Relaxed structures from a DFT study of interstitial O near the interface of monoclinic ZrO2(001) on amorphous SiO2

They can include metastable forms and reference structures, such as a clean host or a free molecule. Learned potentials proposed many of the starting structures, and made any amorphous part.

A periodic cell (O179Si39Zr50), relaxed in r2SCAN:
268
Lattice="11.5549 0 0 0.1303 11.6515 0 0 0 26.6745" pbc="T T T"
O 0.559 4.112 0.042
O 10.608 1.842 0.092
O 2.908 8.703 0.079
O 8.031 8.913 0.102
O 3.488 11.408 0.058
O 1.191 6.796 0.2
O 6.219 4.19 0.302
O 2.803 2.286 0.494
O 9.76 5.341 0.541
O 0.607 9.378 0.487
O 7.514 0.265 0.612
Zr 5.742 11.483 0.67
O 5.49 7.063 0.765
Zr 3.561 6.819 0.979
Zr 10.095 9.076 0.979
Zr 0.809 2.246 1.231
Zr 7.838 4.519 1.225
Zr 9.204 0.784 1.391
Zr 4.78 3.21 1.392
Zr 2.44 10.177 1.539
Zr 0.153 5.624 1.585
Zr 6.884 8.037 1.662
O 1.212 0.312 1.778
O 8.392 2.708 1.809
O 3.663 4.917 1.762
O 5.933 9.803 1.894
O 10.755 7.419 2.025
O 5.518 1.457 2.374
O 10.211 10.776 2.406
O 7.813 6.207 2.463
O 0.924 3.806 2.551
O 3.323 8.437 2.572
O 8.701 8.723 2.731
O 10.913 1.75 2.753
O 6.358 4.037 2.834
O 1.742 6.319 2.815
O 3.912 11.05 2.772
O 3.559 2.863 3.238
O 10.417 5.155 3.24
O 8.195 0.553 3.284
O 1.258 9.811 3.269
O 5.935 7.635 3.499
Zr 0.224 0 3.677
Zr 7.21 2.308 3.708
Zr 2.655 4.647 3.727
Zr 9.585 7.025 3.733
Zr 4.89 9.424 3.761
Zr 4.013 1.058 4.032
Zr 1.794 8.002 4.135
Zr 8.749 10.386 4.101
Zr 10.949 3.38 4.166
Zr 6.381 5.731 4.176
O 1.961 0.777 4.429
O 8.937 3.042 4.535
O 4.373 5.415 4.499
O 6.725 10.092 4.487
O 11.333 7.593 4.598
O 5.907 1.328 5.054
O 1.312 3.663 5.121
O 8.283 5.976 5.135
O 10.63 10.638 5.064
O 3.672 8.317 5.174
O 11.253 1.473 5.373
O 6.671 3.808 5.415
O 2.097 6.117 5.439
O 9.044 8.448 5.406
O 4.428 10.807 5.37
O 3.62 2.073 5.926
O 1.374 9.055 5.934
O 8.35 11.414 5.941
O 10.577 4.43 5.98
O 6.005 6.66 6.073
Zr 1.609 1.74 6.328
Zr 6.343 11.043 6.33
Zr 8.551 4.081 6.388
Zr 3.964 6.407 6.413
Zr 10.947 8.679 6.388
Zr 9.982 0.413 6.737
Zr 5.359 2.772 6.736
Zr 0.779 5.098 6.809
Zr 7.761 7.403 6.814
Zr 3.132 9.73 6.766
O 2.159 11.531 7.075
O 9.067 2.259 7.189
O 4.418 4.577 7.18
O 6.801 9.206 7.155
O 11.418 6.907 7.281
O 6.251 1.06 7.691
O 1.653 3.383 7.742
O 10.957 10.363 7.68
O 8.631 5.705 7.805
O 4.026 8.027 7.798
O 0.105 1.283 8.007
O 7.082 3.645 8.04
O 4.834 10.596 7.975
O 2.47 5.957 8.082
O 9.432 8.247 8.09
O 2.002 9.367 8.537
O 8.864 0.07 8.561
O 4.307 2.456 8.575
O 11.215 4.729 8.661
O 6.703 7.09 8.727
Zr 1.094 11.196 8.944
Zr 7.978 1.891 8.963
Zr 3.352 4.25 9.027
Zr 5.71 8.881 9.003
Zr 10.303 6.558 9.131
Zr 4.753 0.609 9.309
Zr 0.146 2.915 9.415
Zr 9.425 9.908 9.398
Zr 7.153 5.252 9.479
Zr 2.503 7.617 9.491
O 2.734 0.271 9.679
O 7.437 9.591 9.822
O 5.14 4.935 9.922
O 9.712 2.423 9.951
O 0.52 7.145 9.971
O 6.64 0.853 10.313
O 2.018 3.208 10.339
O 11.307 10.193 10.253
O 4.432 7.823 10.432
O 9.019 5.409 10.453
O 0.466 0.967 10.633
O 7.396 3.325 10.598
O 5.178 10.335 10.59
O 2.863 5.642 10.692
O 9.743 7.967 10.816
O 4.358 1.649 11.107
O 2.091 8.932 11.144
O 9.015 11.02 11.221
O 11.331 3.897 11.324
Zr 2.358 1.268 11.543
O 6.75 6.195 11.593
Zr 9.281 3.647 11.67
Zr 4.739 5.986 11.706
Zr 7.08 10.545 11.716
Zr 11.641 8.317 11.767
Zr 6.175 2.229 11.856
Zr 3.833 9.58 11.942
Zr 10.801 11.591 11.911
Zr 1.548 4.653 12.098
O 2.919 11.244 12.361
Zr 8.456 7.098 12.488
O 7.543 8.844 12.502
O 5.04 3.919 12.563
O 1.462 6.933 12.582
O 11.127 9.914 12.793
O 9.684 1.608 12.893
O 2.58 2.95 12.898
O 7.232 0.667 12.962
O 3.997 7.814 13.042
O 7.681 3.073 13.128
O 9.428 4.981 13.16
O 5.362 10.653 13.218
O 0.717 0.72 13.268
O 10.554 7.131 13.286
O 3.293 5.494 13.366
Si 4.026 3.165 13.613
Si 2.699 6.992 13.625
O 4.816 1.667 13.659
Si 8.29 1.687 13.732
O 0.473 4.862 13.719
Si 10.657 5.632 14.019
Si 4.959 0.133 14.349
O 0.458 1.637 14.445
O 8.137 6.967 14.473
O 1.538 10.207 14.511
Si 0.617 0.014 14.917
O 2.224 7.623 15.034
O 3.921 3.587 15.125
O 10.764 11.169 15.213
O 3.759 11.532 15.197
O 8.191 1.649 15.353
O 6.098 0.229 15.483
O 10.464 5.388 15.61
Si 1.646 9.028 15.626
O 9.107 9.127 15.605
Si 8.342 7.711 15.88
Si 10.42 9.882 16.145
O 0.14 8.86 16.188
Si 6.88 1.366 16.317
O 1.365 0.267 16.365
O 6.005 2.735 16.507
O 6.895 7.935 16.542
Si 4.616 3.591 16.572
Si 2.943 11.222 16.562
O 2.703 9.616 16.733
O 4.787 5.158 16.914
Si 10.371 5.873 17.149
O 9.16 6.941 17.078
O 3.534 2.926 17.558
O 0.219 6.556 17.577
O 10.151 10.407 17.633
O 3.531 0.267 17.826
O 7.209 0.763 17.778
O 4.686 7.734 17.759
Si 6.187 8.362 17.913
O 6.413 9.951 18.031
Si 4.262 6.191 18.055
O 10.127 4.729 18.313
O 2.678 6.091 18.272
Si 3.14 1.696 18.514
O 1.569 1.719 18.845
Si 1.217 6.453 18.838
Si 7.074 11.191 18.838
Si 10.101 10.747 19.194
O 6.756 7.719 19.304
O 5.043 5.702 19.383
O 10.82 0.438 19.488
O 8.512 10.886 19.549
O 1.262 7.85 19.634
O 4.05 1.849 19.828
Si 10.828 4.438 19.782
O 0.653 5.292 19.819
Si 0.398 1.497 19.94
O 10.812 9.559 20.044
O 5.959 11.515 19.96
O 11.169 2.894 20.075
Si 6.23 6.458 20.166
O 7.462 5.46 20.414
Si 0.713 9.043 20.549
O 1.827 10.236 20.513
Si 4.848 0.832 20.791
O 9.885 4.881 21.026
O 1.147 0.996 21.313
O 3.674 0.029 21.615
Si 8.412 5.017 21.644
O 5.571 6.858 21.604
O 5.883 1.716 21.651
Si 2.204 11.341 21.657
O 5.314 4.231 22.084
O 0.571 8.567 22.098
O 7.832 3.592 22.232
Si 6.322 3.022 22.471
Si 5.114 5.731 22.675
O 8.366 6.188 22.791
O 1.75 10.682 23.092
O 3.609 5.849 23.185
Si 0.774 9.406 23.465
O 6.127 2.531 24.011
O 6.065 5.873 23.98
O 10.898 9.89 24.022
Si 7.471 6.632 24.085
O 7.223 8.209 24.316
O 10.23 0.691 24.385
O 1.722 4.721 24.405
O 11.356 2.99 24.463
O 8.389 10.475 24.541
O 3.581 1.445 24.635
Si 3.238 5.194 24.628
O 1.36 8.455 24.635
O 10.794 5.509 24.81
Si 9.916 10.848 24.854
Si 4.846 2.454 24.972
O 4.156 3.906 25.018
Si 0.345 4.375 25.109
Si 11.208 1.608 25.246
Si 7.38 9.475 25.336
O 8.227 6.059 25.41
O 1.153 1.049 25.686
O 3.467 6.242 25.784
Si 9.787 6.242 25.838
O 6.041 10.261 25.756
Si 2.783 1.086 26.009
O 10.233 7.757 26.058
Si 1.407 8.278 26.236
O 5.267 1.843 26.431
O 10.066 10.848 26.475

A periodic cell (O179Si39Zr50), relaxed in r2SCAN:
268
Lattice="11.5549 0 0 0.1303 11.6515 0 0 0 26.6745" pbc="T T T"
O 10.616 1.859 0.116
O 0.552 4.125 0.069
O 2.935 8.712 0.124
O 8.046 8.902 0.095
O 3.499 11.425 0.063
O 1.208 6.811 0.241
O 6.266 4.194 0.298
O 2.827 2.306 0.497
O 9.767 5.386 0.527
O 0.632 9.4 0.521
O 7.543 0.284 0.612
Zr 5.776 11.499 0.644
O 5.509 7.069 0.809
Zr 3.576 6.832 1.037
Zr 10.115 9.095 0.994
Zr 0.828 2.271 1.245
Zr 7.87 4.546 1.24
Zr 9.227 0.803 1.407
Zr 4.812 3.224 1.37
Zr 0.168 5.644 1.602
Zr 2.47 10.204 1.564
Zr 6.905 8.065 1.673
O 1.237 0.338 1.79
O 8.426 2.736 1.823
O 3.7 4.924 1.782
O 5.952 9.834 1.894
O 10.784 7.447 2.045
O 5.547 1.487 2.354
O 10.242 10.804 2.429
O 7.842 6.241 2.475
O 0.954 3.835 2.565
O 3.355 8.469 2.61
O 8.728 8.757 2.745
O 10.942 1.781 2.767
O 6.388 4.073 2.834
O 1.785 6.346 2.823
O 3.936 11.082 2.788
O 3.597 2.892 3.239
O 10.435 5.185 3.246
O 8.221 0.585 3.292
O 1.289 9.845 3.296
O 5.976 7.682 3.522
Zr 0.26 0.036 3.693
Zr 7.25 2.352 3.708
Zr 2.701 4.675 3.736
Zr 9.621 7.064 3.752
Zr 4.928 9.466 3.775
Zr 4.048 1.095 4.029
Zr 8.79 10.425 4.117
Zr 10.99 3.415 4.177
Zr 6.419 5.772 4.182
Zr 1.832 8.032 4.159
O 1.994 0.83 4.427
O 8.975 3.079 4.548
O 4.41 5.474 4.499
O 6.767 10.137 4.496
O 11.369 7.619 4.63
O 5.943 1.376 5.047
O 1.349 3.709 5.126
O 8.322 6.025 5.142
O 10.673 10.68 5.089
O 3.714 8.365 5.198
O 11.29 1.52 5.38
O 6.712 3.861 5.408
O 2.139 6.17 5.448
O 9.09 8.499 5.432
O 4.467 10.852 5.379
O 3.659 2.118 5.923
O 8.393 11.475 5.947
O 10.619 4.496 5.981
O 1.418 9.092 5.958
O 6.054 6.713 6.088
Zr 1.649 1.793 6.327
Zr 6.386 11.102 6.329
Zr 8.593 4.139 6.387
Zr 4.008 6.474 6.422
Zr 10.993 8.736 6.414
Zr 5.398 2.828 6.722
Zr 10.023 0.463 6.753
Zr 0.816 5.168 6.812
Zr 7.805 7.463 6.827
Zr 3.175 9.782 6.784
O 2.185 11.573 7.055
O 9.129 2.32 7.202
O 4.448 4.631 7.155
O 6.86 9.278 7.172
O 11.498 6.993 7.337
O 6.297 1.121 7.682
O 1.686 3.453 7.733
O 11.01 10.418 7.708
O 8.68 5.771 7.8
O 4.082 8.087 7.823
O 0.148 1.345 8.006
O 7.135 3.707 8.022
O 4.879 10.656 7.974
O 2.515 6.026 8.087
O 9.495 8.311 8.152
O 8.919 0.127 8.58
O 4.358 2.526 8.551
O 2.057 9.436 8.579
O 11.258 4.823 8.661
O 6.763 7.173 8.732
Zr 1.139 11.267 8.947
Zr 8.029 1.953 8.963
Zr 3.405 4.319 9.01
Zr 5.783 8.964 9.013
Zr 10.39 6.655 9.187
Zr 4.798 0.674 9.288
Zr 0.183 2.995 9.392
Zr 7.228 5.329 9.439
Zr 2.559 7.672 9.52
Zr 9.521 9.984 9.461
O 2.762 0.389 9.627
O 5.211 5.029 9.861
O 7.521 9.659 9.857
O 9.753 2.466 9.98
O 0.586 7.212 10.096
O 6.68 0.925 10.3
O 2.052 3.305 10.314
O 11.386 10.361 10.308
O 9.07 5.534 10.437
O 4.502 7.903 10.454
O 0.518 1.163 10.641
O 7.447 3.416 10.575
O 5.242 10.387 10.588
O 2.935 5.715 10.674
O 9.876 8.092 10.941
O 4.387 1.749 11.04
O 2.177 8.927 11.213
O 11.331 4.006 11.275
O 9.084 11.144 11.258
Zr 2.433 1.315 11.53
O 6.832 6.29 11.593
Zr 9.28 3.772 11.662
Zr 4.836 6.025 11.664
Zr 7.142 10.645 11.721
Zr 6.176 2.324 11.821
Zr 10.683 0.269 11.886
Zr 0.236 8.396 11.934
Zr 1.552 4.703 12.023
Zr 3.959 9.542 11.979
O 3.084 11.245 12.204
O 5.066 4.008 12.447
Zr 8.514 7.203 12.542
O 7.602 8.947 12.541
O 1.565 6.882 12.645
O 9.549 1.899 12.81
O 11.205 10.171 12.825
O 2.565 3.004 12.859
O 7.225 0.807 12.958
O 4.08 7.705 13.073
O 1.103 0.372 13.197
O 7.558 3.274 13.159
O 9.481 5.089 13.167
O 5.439 10.739 13.186
O 3.371 5.34 13.334
O 10.659 7.213 13.399
O 4.819 1.823 13.557
Si 3.998 3.392 13.553
Si 8.191 1.9 13.737
O 0.502 4.833 13.691
Si 2.82 6.837 13.672
O 11.359 0.771 13.854
Si 10.739 5.668 14.047
Si 4.928 0.286 14.228
O 1.428 9.354 14.152
Si 0.404 10.772 14.337
O 8.122 6.987 14.5
O 3.499 0.019 14.879
O 3.969 3.627 15.111
O 2.441 7.19 15.194
O 10.588 10.316 15.151
O 8.096 1.78 15.354
O 5.96 0.361 15.462
O 10.592 5.407 15.639
Si 1.815 8.641 15.59
O 1.22 11.365 15.706
Si 8.213 7.297 16.075
Si 2.748 11.154 16.119
Si 6.794 1.432 16.328
O 2.951 9.543 16.306
O 9.316 8.434 16.387
O 0.462 8.54 16.446
Si 10.604 9.377 16.442
Si 4.499 3.589 16.62
O 6.761 7.752 16.584
O 5.913 2.768 16.655
O 4.615 5.141 17.036
O 8.649 6.072 17.081
Si 10.17 5.533 17.202
O 3.083 0.246 17.464
O 3.327 2.889 17.48
O 7.178 0.713 17.723
O 4.483 7.742 17.724
O 10.534 10.269 17.77
O 11.255 6.54 17.874
Si 6.001 8.328 17.872
O 6.294 9.916 17.895
O 2.384 6.144 18.139
Si 3.997 6.226 18.073
O 10.202 4.258 18.239
Si 2.892 1.592 18.332
Si 7.033 11.101 18.728
O 1.352 1.672 18.8
Si 0.961 6.393 18.88
O 6.523 7.758 19.31
Si 10.103 10.632 19.264
O 8.48 10.706 19.362
O 4.697 5.834 19.483
O 3.902 1.551 19.577
O 10.693 0.37 19.653
O 1.101 7.745 19.728
Si 10.773 4.25 19.79
O 0.583 5.133 19.829
O 5.986 11.433 19.916
Si 0.32 1.402 20.024
Si 6.001 6.499 20.174
O 11.119 2.784 20.335
O 7.229 5.467 20.334
O 10.707 9.495 20.257
O 1.771 10.118 20.542
Si 4.779 0.734 20.646
Si 0.629 8.953 20.656
O 9.7 4.862 20.84
O 1.188 0.9 21.314
O 5.696 1.793 21.441
Si 8.25 5.01 21.506
Si 2.22 11.234 21.648
O 3.816 11.563 21.555
O 5.485 6.907 21.662
O 7.696 3.575 22.09
O 5.195 4.271 22.096
O 0.569 8.48 22.204
Si 6.187 3.016 22.352
Si 5.062 5.764 22.724
O 8.284 6.166 22.673
O 1.802 10.616 23.11
O 3.576 5.906 23.273
Si 0.807 9.373 23.525
O 6.049 2.441 23.871
O 6.065 5.875 23.992
Si 7.479 6.63 24.021
O 10.95 9.905 24.08
O 7.245 8.209 24.282
O 10.235 0.702 24.405
O 11.321 3.013 24.489
O 1.761 4.642 24.454
O 8.424 10.463 24.545
O 3.551 1.452 24.63
Si 3.252 5.179 24.689
O 1.4 8.435 24.692
O 10.866 5.561 24.817
Si 4.844 2.43 24.927
Si 9.94 10.855 24.879
O 4.214 3.908 25.024
Si 0.356 4.38 25.131
Si 11.203 1.627 25.267
O 8.292 6.071 25.314
Si 7.404 9.46 25.321
O 1.151 1.078 25.708
O 6.072 10.259 25.745
Si 9.821 6.279 25.819
O 3.469 6.202 25.866
Si 2.784 1.101 26.019
O 10.262 7.791 26.068
Si 1.433 8.29 26.288
O 5.3 1.841 26.385
O 10.079 10.865 26.501

A periodic cell (O179Si39Zr50, charge +1, net moment 1 μB), relaxed in r2SCAN:
268
Lattice="11.5549 0 0 0.1303 11.6515 0 0 0 26.6745" pbc="T T T"
O 10.604 1.856 0.107
O 0.566 4.119 0.053
O 2.92 8.703 0.097
O 8.038 8.913 0.11
O 3.486 11.41 0.064
O 1.198 6.805 0.205
O 6.228 4.183 0.298
O 2.815 2.289 0.503
O 0.618 9.389 0.496
O 7.52 0.262 0.64
O 9.769 5.351 0.554
Zr 5.749 11.482 0.662
O 5.503 7.05 0.799
Zr 3.568 6.819 0.992
Zr 10.106 9.082 0.983
Zr 0.816 2.256 1.234
Zr 7.843 4.526 1.225
Zr 9.214 0.791 1.403
Zr 4.788 3.209 1.378
Zr 2.451 10.184 1.546
Zr 0.167 5.635 1.589
Zr 6.899 8.042 1.669
O 1.221 0.319 1.792
O 8.395 2.714 1.816
O 3.673 4.912 1.772
O 5.937 9.802 1.899
O 10.774 7.431 2.04
O 5.536 1.47 2.379
O 10.228 10.786 2.427
O 7.835 6.213 2.477
O 0.94 3.816 2.56
O 3.339 8.449 2.592
O 8.716 8.734 2.741
O 10.927 1.764 2.763
O 6.368 4.055 2.833
O 1.767 6.331 2.82
O 3.928 11.062 2.777
O 3.575 2.865 3.246
O 8.223 0.57 3.317
O 10.447 5.173 3.264
O 1.272 9.818 3.283
O 5.963 7.648 3.523
Zr 0.234 0.006 3.677
Zr 7.225 2.325 3.705
Zr 2.679 4.651 3.723
Zr 9.603 7.035 3.738
Zr 4.906 9.43 3.762
Zr 4.039 1.063 4.029
Zr 1.815 8.011 4.142
Zr 8.767 10.39 4.111
Zr 10.969 3.39 4.168
Zr 6.403 5.739 4.178
O 1.981 0.781 4.438
O 8.954 3.082 4.524
O 4.391 5.434 4.505
O 6.742 10.114 4.49
O 11.355 7.602 4.617
O 5.931 1.329 5.069
O 1.334 3.671 5.133
O 10.653 10.639 5.087
O 8.305 5.981 5.154
O 3.696 8.319 5.195
O 11.265 1.476 5.372
O 6.681 3.812 5.409
O 2.117 6.13 5.449
O 9.062 8.453 5.416
O 4.441 10.81 5.375
O 3.645 2.082 5.931
O 10.606 4.418 6.019
O 1.399 9.07 5.95
O 8.375 11.377 5.987
O 6.033 6.655 6.096
Zr 1.635 1.743 6.304
Zr 6.359 11.043 6.327
Zr 8.567 4.083 6.385
Zr 3.992 6.427 6.413
Zr 10.97 8.702 6.384
Zr 9.999 0.43 6.742
Zr 5.38 2.783 6.731
Zr 0.809 5.126 6.802
Zr 7.788 7.407 6.819
Zr 3.16 9.739 6.777
O 9.006 2.223 7.134
O 6.798 9.195 7.144
O 2.196 11.544 7.092
O 4.447 4.587 7.18
O 11.454 6.928 7.299
O 6.285 1.068 7.716
O 1.724 3.412 7.748
O 10.993 10.376 7.714
O 8.675 5.707 7.832
O 4.064 8.042 7.827
O 0.152 1.327 7.99
O 7.086 3.668 8.031
O 4.857 10.617 7.981
O 2.51 5.985 8.094
O 9.467 8.265 8.097
O 8.95 0.11 8.626
O 4.344 2.462 8.593
O 2.037 9.379 8.564
O 11.296 4.769 8.697
O 6.751 7.111 8.759
Zr 7.904 1.847 8.934
Zr 1.115 11.203 8.938
Zr 3.425 4.282 9.028
Zr 5.754 8.898 9.005
Zr 10.342 6.585 9.124
Zr 4.744 0.608 9.339
Zr 0.356 2.956 9.361
Zr 9.503 9.904 9.428
Zr 7.185 5.256 9.476
Zr 2.562 7.626 9.505
O 2.739 0.256 9.734
O 9.743 2.739 9.654
O 7.49 9.67 9.773
O 5.173 4.966 9.93
O 0.554 7.195 10.017
O 6.638 0.832 10.334
O 11.391 10.255 10.319
O 2.123 3.229 10.366
O 9.048 5.483 10.496
O 4.472 7.816 10.475
O 0.483 1.089 10.585
O 7.381 3.368 10.584
O 5.201 10.315 10.583
O 9.377 1.782 10.701
O 2.886 5.658 10.701
O 9.808 8.018 10.807
O 4.375 1.633 11.145
O 2.138 8.95 11.184
O 11.357 3.828 11.332
O 9.101 10.899 11.325
Zr 2.375 1.204 11.604
O 6.777 6.153 11.639
Zr 9.293 3.758 11.68
Zr 4.772 5.971 11.73
Zr 7.115 10.554 11.702
Zr 0.162 8.343 11.756
Zr 10.64 0.249 11.874
Zr 6.217 2.237 11.866
Zr 3.911 9.534 11.981
Zr 1.583 4.632 12.101
O 7.488 8.792 12.404
O 3.073 11.228 12.429
Zr 8.486 7.119 12.473
O 5.042 3.86 12.598
O 1.492 6.938 12.589
O 10.761 9.983 12.769
O 2.562 2.898 12.931
O 7.275 0.7 12.981
O 7.738 3.088 13.117
O 4.015 7.78 13.112
O 0.682 0.547 13.168
O 9.77 1.572 13.223
O 9.447 5.033 13.198
O 5.518 10.608 13.168
O 10.613 7.172 13.265
O 3.299 5.446 13.352
Si 4.024 3.087 13.633
Si 2.716 6.935 13.649
O 4.778 1.578 13.702
O 0.48 4.861 13.706
Si 8.288 1.718 13.824
Si 10.699 5.685 14.032
O 1.391 9.803 14.22
Si 5.027 0.031 14.325
O 8.191 7.055 14.462
Si 0.762 11.333 14.522
O 3.89 3.547 15.129
O 2.198 7.434 15.104
O 3.898 11.039 15.076
O 10.823 11.089 15.124
O 8.106 1.727 15.434
O 6.079 0.23 15.519
O 10.533 5.485 15.626
Si 1.492 8.819 15.558
O 1.502 0.342 15.719
O 8.959 9.247 15.722
Si 8.296 7.756 15.9
O 11.517 8.712 16.042
Si 10.375 9.882 16.132
Si 2.891 11.15 16.318
Si 6.81 1.377 16.384
O 6.823 7.874 16.529
O 5.898 2.709 16.602
Si 4.519 3.577 16.605
O 2.383 9.634 16.646
O 4.71 5.144 16.921
O 9.142 6.989 17.077
Si 10.371 5.943 17.17
O 3.401 0.264 17.567
O 3.387 2.931 17.552
O 10.336 10.495 17.606
O 0.188 6.651 17.655
O 4.606 7.734 17.741
O 7.158 0.75 17.828
Si 6.113 8.351 17.888
O 6.334 9.943 17.97
Si 4.21 6.184 18.063
O 10.126 4.766 18.297
O 2.632 6.059 18.288
Si 3.03 1.614 18.406
O 1.464 1.549 18.758
Si 7.037 11.128 18.827
Si 1.204 6.47 18.895
Si 10.106 10.709 19.184
O 6.693 7.744 19.287
O 5.014 5.715 19.381
O 8.498 10.749 19.445
O 10.723 0.421 19.616
O 3.987 1.666 19.686
O 1.334 7.852 19.701
Si 10.808 4.442 19.769
Si 0.352 1.469 19.942
O 0.619 5.311 19.857
O 11.182 2.898 20.011
O 10.819 9.499 19.998
O 5.964 11.421 20
Si 6.197 6.479 20.165
O 7.443 5.497 20.403
O 1.797 10.271 20.526
Si 0.719 9.048 20.569
Si 4.818 0.78 20.744
O 9.849 4.844 21.01
O 1.156 1.038 21.306
O 5.816 1.769 21.527
O 3.663 0.031 21.636
Si 8.38 5.013 21.628
O 5.549 6.88 21.605
Si 2.188 11.369 21.671
O 5.274 4.258 22.075
O 0.555 8.595 22.119
O 7.782 3.589 22.192
Si 6.269 3.025 22.414
Si 5.101 5.754 22.68
O 8.364 6.17 22.789
O 1.727 10.718 23.106
O 3.602 5.878 23.209
Si 0.77 9.429 23.486
O 6.079 2.479 23.938
O 6.065 5.879 23.978
Si 7.477 6.625 24.085
O 10.896 9.897 24.057
O 7.241 8.204 24.32
O 10.224 0.703 24.401
O 1.732 4.714 24.419
O 11.353 2.999 24.475
O 3.556 1.441 24.635
Si 3.247 5.192 24.64
O 1.376 8.477 24.646
O 8.388 10.484 24.558
O 10.807 5.521 24.822
Si 4.835 2.437 24.947
Si 9.912 10.861 24.874
O 4.17 3.901 25.01
Si 0.351 4.382 25.117
Si 11.201 1.621 25.26
Si 7.387 9.469 25.34
O 8.235 6.056 25.414
O 1.144 1.063 25.714
O 3.479 6.223 25.811
Si 9.794 6.247 25.847
O 6.045 10.252 25.764
Si 2.778 1.088 26.017
O 10.238 7.762 26.074
Si 1.419 8.288 26.244
O 5.275 1.835 26.408
O 10.064 10.862 26.496
